compound, symmetry, system, method, remark, result
V2CGe, C2/m, -, GGA-PBEsol, -, E_f -0.50 eV per atom
Al1 O1 Y3, "Pm3̄m, #221", -, optB86b-vdW, -, atomic volume 20.7 A^3/atom
Ga8 N1 P7, "P4̄m2, #115", -, GGA-PBEsol, -, E_f -0.36 eV per atom
Ti2Ni, I4/mmm, -1.2% biaxial strain in the (001) plane, PET-OMAD-S (machine-learned potential), -, elastic strain energy 1.596 meV atom⁻¹; average of the two in-plane principal stresses (tension taken as positive) -1.405 GPa
F6 In1 Pd2 Tl1, "Fm3̄m, #225", -, SevenNet-0 (machine-learned potential), -, G_VRH 9.65 GPa; VRH Young's modulus 27.56 GPa; highest phonon frequency at q = 0 for the cell used in the calculation 266.8 cm^-1; TlPdF₃–InPdF₃ mixing energy (Pm3̄m endmembers as reference) -4.527 meV atom⁻¹; ν (Hill average) 0.428; longitudinal wave speed c_L in a polycrystal 3.394 km/s
BaZn2Sn3, P6/mmm, -, SevenNet-0 (machine-learned potential), -, E_f -0.30 eV per atom
Mo3C2, R-3c, -, r2SCAN+SOC, -, N(E) within ~0.2 eV of E_F 0.710 states/eV per atom
Y3Pd2Cu, P4/mmm, -, SG4, -, E_f -0.62 eV per atom
Ni1 P1 Se3, "C2/m, #12", -, r2SCAN+rVV10, not the ground state, atomic volume 21.6 A^3/atom
Cd3 Hg1 S4, "P4̄3m, #215", -, r2SCAN meta-GGA, doubtful, average lattice thermal conductivity at 300 K 3.082 W/mK; isotropic average of the lattice thermal conductivity tensor at 300 K in the absence of isotopic disorder 3.144 W/mK
Ir2 Zn3, "R3̄m, #166", -, r2SCAN meta-GGA, -, N(E) within ~0.2 eV of E_F 0.833 states/eV per atom
SrPbSn2O6, R3, -0.8% uniaxial strain along [0001], r2SCAN meta-GGA, -, low-frequency dielectric constant 13.7